First-principles data

1. gaseous GeHFCl2, name: dichlorofluorogermane: binary-encounter-Bethe (BEB) theory on Hartree-Fock orbitals with an ωB97M-V threshold (remark: not checked against measurements) total EI cross section (200 eV) 7.58 Å², total EI cross section (500 eV) 4.49 Å², total EI cross section (1000 eV) 2.73 Å²
2. polar orthorhombic (Pca21) HfO$_2$ with Yb on 6.25% of the cation sites and compensating vacancies on 1.56% of the O sites, stress-free, one quasi-random Hf30Yb2O63 cell, single domain, axis 1 the long one and 3 along the polarization as counted from fluorite: DFT-HSE06 (remark: not checked against measurements) piezoelectric tensor element e33 -1.17 C m⁻², piezoelectric tensor element e31 -1.59 C m⁻², piezoelectric tensor element e32 -1.31 C m⁻², piezoelectric tensor element e15 -0.25 C m⁻², piezoelectric tensor element e24 0.52 C m⁻²
3. sodium- and yttrium-codoped wurtzite ZnO, with 4.17% and 4.17% of cation sites occupied, respectively, stress-free, one quasi-random Zn44Na2Y2O48 cell: DFT-r2SCAN (remark: the same calculation in r2SCAN+rVV10 missed its lab check) optical dielectric constant normal to the c-axis 4.18, electronic contribution-only relative permittivity ε$_∞$,33, 3 ∥ c 4.24
4. O at the (21-31) twin interface of hcp Ru, one solute atom per 0.93 nm²: DFT-r2SCAN (remark: not checked against measurements; the host has moments that may be an artifact) free surface segregation energy E$_{seg}$ (bulk Ru interstitial reference, most stable site on either fracture surface, exothermic negative) -4.42 eV
5. CH$_3$NH$_2$/PtSi(011), Si-terminated, axes b < a < c: detailed balance with unit sticking on RPBE//rev-vdW-DF2 (remark: the same calculation in rev-vdW-DF2 missed its lab check on binding energies) log10 of the rate constant for desorption in s⁻¹ at 200 °C 8.2, log10 of the rate constant for desorption in s⁻¹ at 300 °C 9.7, log10 of the rate constant for desorption in s⁻¹ at 400 °C 10.6
6. gas-phase reaction CH2CHOH → CH2CO + H2: RPBE//PBE0-D3(BJ) (remark: the same calculation in ωB97M-V missed its lab check on main-group barriers) activation enthalpy at 298 K (one step) 308.6 kJ mol⁻¹
7. S_Al substitution at the Σ3 (111)[1-10] STGB in CsCl-type NiAl, 1.76 solute atoms per nm²: RPBE (remark: not checked against measurements) ΔE$_{seg}$, most stable site, referenced to the like site in bulk NiAl (negative for binding) -0.71 eV
8. amorphous SiO$_2$ with 4.1 OH/nm², band of the rock of CH3 bonded to N (mixed with the umbrella of CH3 bonded to Si; the highest in wavenumber of 4 such; one mode per cell) at the reacting site before the step O-H* + O-SiMe2(NMe2)* → (O)2SiMe2* + HNMe2 (earlier: SiMe2(NMe2)2 binds at O-H and loses NMe2 as HNMe2), 1.5 nm² cell: r2SCAN+rVV10 (remark: such values missed their lab check in r2SCAN+rVV10; one small patch, and a learned potential made the glass) harmonic frequency ω 1280 cm^-1
9. C in Fd-3m, Li migration by the interstitial mechanism, path: the lowest for long-range travel, charge +1: DFT-r2SCAN (remark: this method missed its lab check) activation volume for migration (positive when the barrier increases with pressure) 1.3 Å³, slope of migration energy vs. tensile biaxial strain in the (001) plane -64 meV/%, smallest signed change in migration barrier per unit tensile strain over all orientations, uniaxial stress along [110] -95 meV/%, max. dE_m/dε over orientations (uniaxial stress ∥ [110], tensile ε > 0) 32 meV/%
10. an adlayer of acac on Ni/Si-terminated NiSi(111), 1.16 nm² cell, acac: acetylacetonate: optB88-vdW//rev-vdW-DF2 (remark: not checked against measurements; lies above a mixture of thinner and denser layers in rev-vdW-DF2) average formation energy ΔE$_{form}$ per adsorbed species at 3.5 adsorbates/nm², with gaseous CH$_4$, H$_2$O and H$_2$ as references 3.71 eV
11. interstitial O in amorphous In-Zn oxide (In:Zn = 1:1), at a site where it rests at charge 0 as a peroxide ion, with O bonded to Zn at 2.12 Å, In at 2.19 Å, and O bonded to In at 2.25 Å, In at 2.34 Å, In at 2.55 Å: HSE06 (relaxed in HSE06) (remark: a learned potential made the glass; not checked against measurements, and a related check on crystals missed; the RPA puts such levels lower in energy; one site in one model; includes a lasting rearrangement of the glass) (0/-2) level's depth below the conduction band minimum 0.40 eV
12. Li substituted at the W position in non-crystalline W$_2$N, mean over sites: DFT-r2SCAN (remark: a learned potential made the glass) net Bader charge of Li 0.83 e, Bader volume of Li 2.9 Å³, local moment on the Li atom 0.0 Bohr magnetons, first-neighbour distance of the Li atom 2.31 angstrom
13. the reaction Al(CH3)3* → Al(CH3)2* + CH3* on Al/Sc-terminated Al3Sc(111): optB88-vdW//rev-vdW-DF2 (remark: this method puts whole depositions too far uphill) energy of reaction with all species adsorbed separately -0.30 eV
14. Mn at the Σ3 (111)[1-10] symmetric tilt grain boundary in bcc Mo, substituting for Mo, 1.45 solute atoms per nm²: r2SCAN + Landauer transport (remark: this method missed its lab check on pure metals' clean boundaries; what a magnetic solute adds depends strongly on the functional; the functionals differ on the solute's moment; may not be converged) change in specific resistance relative to the clean grain boundary 0.009 fΩ m², RA product 0.795 fΩ m², mean probability of electron backscattering at the interface 49.0 %, ballistic Landauer conductance per unit area 0.6167 ×10¹⁵ S/m²
15. thermal AB-cycle ALD of MoSi$_2$ (A = MoO$_2$Br$_2$, B = Si$_3$H$_8$) on Si-terminated tetragonal MoSi$_2$(112), doses: 10 Pa for 2 s then 100 Pa for 10 s, with 5 s purges: a mean-field microkinetic model on rev-vdW-DF2 (worse than guessing on published processes) (remark: this model missed its lab check; some by-products' volatility is assumed; saturation is unsure, as dense layers rebuild the surface; no growth of MoSi2, with solid SiO2 favoured; that may be false, as this functional puts deposition too far uphill; not yet steady) net Mo gain per ALD cycle at a substrate temperature of 100 °C 0.00 atoms/nm², net Si gain per ALD cycle at a substrate temperature of 100 °C 0.00 atoms/nm²
16. gaseous digermane (Ge2H6), Ge atom (bonded to 3 H and Ge; one of 2 alike), isolated molecule: RPBE ΔSCF on r2SCAN+rVV10 geometries (remark: a 3p hole stands in for the 3d one) Ge 3d5/2 binding energy (referenced to the vacuum level, calibrated to one measured line) 36.36 eV, Ge 3d5/2 chemical shift referenced to the germanium atom bonded to 4 H in the free GeH$_4$ molecule -0.49 eV